Neutral antisite Zn on the Ag sublattice in BaAgZn2 [R-3m, No. 166] (32-atom cell, from the pure elements) was studied in r²SCAN, where its defect formation energy equals -0.07 eV.

Within MS-PBEl, a neutral O self-interstitial in Ti6Ga2O [Fm-3m, No. 225] (36-atom cell, from the pure elements) (remark: doubtful: it includes the strain energy of another functional's geometry) is found to have a defect formation energy of -2.58 eV.

Within r2SCAN+SOC, a neutral missing Pb atom (next to 3 S and 3 Te) in Pb4CdSTe4 [P-1, No. 2] (30-atom cell, from the pure elements) (remark: doubtful: it includes the strain energy of another functional's geometry) is found to have a defect formation energy of 1.61 eV.

Within r2SCAN+rVV10, neutral antisite Co on the Al sublattice (next to 4 Co and 4 Ta) in TiTaCo2Al4 [P4mm, No. 99] (32-atom cell, from the pure elements) is found to have a defect formation energy of 0.80 eV.

Within r2SCAN+D4, a neutral missing Zn atom in Mg3ZnGa4 [P-1, No. 2] (32-atom cell, from the pure elements) is found to have a defect formation energy of 0.34 eV.

A neutral missing Cd atom (site 1 of 2) in Cd2HgZn3S6 [P3m1, No. 156] (36-atom cell, from the pure elements) was studied in BEEF-vdW (remark: doubtful: it includes the strain energy of another functional's geometry), where its defect formation energy equals 3.17 eV.

A neutral missing Al atom in YAu6Al [C2/m, No. 12] (32-atom cell, from the pure elements) was studied in HSE (remark: doubtful: it includes the strain energy of another functional's geometry), where its defect formation energy equals 1.52 eV.

Within LAK, neutral antisite Mg on the Ta sublattice in MgTaRu2 [Fm-3m, No. 225] (32-atom cell, from the pure elements) (remark: doubtful: it includes the strain energy of another functional's geometry) is found to have a defect formation energy of 2.21 eV.

Within r²SCAN, a neutral missing N atom (site 1 of 5) in Ga6Al2N5As3 [P1, No. 1] (32-atom cell, from the pure elements) is found to have a defect formation energy of 2.32 eV.

Within r²SCAN, a neutral missing Al atom (next to 4 Al, 4 Ta and 4 Ti) in Ti2TaAl3 [Cmmm, No. 65] (36-atom cell, from the pure elements) (remark: doubtful) is found to have a defect formation energy of 3.10 eV.

A neutral Sn vacancy in Cd3SnSe4 [P4/mmm] (32-atom cell, from the pure elements) was studied in PET-MAD-S 1.6 (machine-learned potential), where its defect formation energy equals 0.50 eV.

Within HSE, a neutral missing O atom (site 4 of 4) in Zr2TiGeO8 [P1, No. 1] (36-atom cell, from the pure elements) is found to have a defect formation energy of 6.08 eV.

Within r²SCAN, a neutral S self-interstitial in titanium(III) sulfide (Ti2S3) [P-31c, No. 163] (40-atom cell, Ti-rich) (remark: doubtful: it includes the strain energy of another functional's geometry) is found to have a defect formation energy of 5.49 eV.

Within SOGGA, a neutral Hf self-interstitial in Hf2CSi [P6_3/mmc, No. 194] (32-atom cell, from the pure elements) (remark: doubtful: it includes the strain energy of another functional's geometry) is found to have a defect formation energy of 1.62 eV.

A neutral Sr-on-Pt antisite in Sr2CoPtN [P4/mmm] (30-atom cell, from the pure elements) was studied in GGA-PBEsol, where its defect formation energy equals 1.52 eV.

Within HSE, a neutral missing S atom (site 3 of 4) in SrAs2S4 [P1, No. 1] (35-atom cell, from the pure elements) (remark: doubtful: it includes the strain energy of another functional's geometry) is found to have a defect formation energy of 0.53 eV.

Neutral antisite In on the Sc sublattice in Y3Sc2InN6 [P2/m, No. 10] (24-atom cell, from the pure elements) was studied in LDA (remark: doubtful: it includes the strain energy of another functional's geometry), where its defect formation energy equals 4.24 eV.

Within HSE06+D3(BJ), neutral antisite S on the Se sublattice (site 5 of 5) in Hf2TaSSe5 [P3m1, No. 156] (36-atom cell, from the pure elements) (remark: doubtful: it includes the strain energy of another functional's geometry) is found to have a defect formation energy of -0.52 eV.

A neutral missing F atom in WPO4F [C2/c, No. 15] (28-atom cell, from the pure elements) was studied in r²SCAN, where its defect formation energy equals 1.85 eV.

Within r2SCAN+SOC, neutral antisite Th on the Mg sublattice in C15 Mg2Th (24-atom cell, Mg-rich) (remark: doubtful: it includes the strain energy of another functional's geometry) is found to have a defect formation energy of 0.74 eV.

Within r2SCAN+rVV10, a neutral O interstitial defect in Ni3Fe [Cm, No. 8] (32-atom cell, Ni-rich) (remark: doubtful: it includes the strain energy of another functional's geometry) is found to have a defect formation energy of -0.16 eV.

A neutral Pd vacancy in Pd2Ge [I4/mmm] (24-atom cell, Pd-rich) was studied in GGA-PBEsol, where its defect formation energy equals 1.53 eV.

Within r2SCAN+rVV10, neutral antisite As on the Ru sublattice in MnRu2As [P4/mmm, No. 123] (32-atom cell, from the pure elements) (remark: doubtful: it includes the strain energy of another functional's geometry) is found to have a defect formation energy of 2.15 eV.

Within GGA-PBEsol, a neutral Sb-on-Ni antisite in LaNiSb2 [P4/nmm] (32-atom cell, from the pure elements) is found to have a defect formation energy of 1.92 eV.